[RPBE] Ti₆Ta₃Au₄C₆ (0001) surface (space group #160): RPBE ΔE_ads(*H) = 0.52 eV